Simulation summary

crystal	case	method	remark	isotropic HFCC of magnesium-25 [MHz]	axial component b of the ²⁵Mg hyperfine tensor (A∥ = A_iso + 2b) [MHz]
MgO	B–Na complex (B_Mg–Na_Mg), charge +1, spin 1/2, about C1 symmetry, nucleus: Mg with 6 O at 2.05 to 2.15 Å, 2.15 Å from the atom with the most spin	HSE06	the isotropic part lacks core polarization	1.96	-0.27
4H-SiC	Al–Mg complex (Al_Si–Mg_Si), 4H polytype, charge -1, spin 1, on the hexagonal site of Si and the quasi-cubic site of Si, about Cs symmetry, nucleus: Mg with 4 C at 2.06 to 2.15 Å, part of the defect, 2.13 Å from the atom with the most spin	PBEsol on HSE06 geometries	the isotropic part lacks core polarization	2.04	1.34
α-Al2O3	Ga–Mg complex (Ga_Al–Mg_Al), charge 0, spin 1/2, about C1 symmetry, nucleus: Mg with 6 O at 1.94 to 2.07 Å, part of the defect, 2.02 Å from the atom with the most spin	DD-PBE0 on HSE06 geometries	the isotropic part lacks core polarization	2.00	-0.36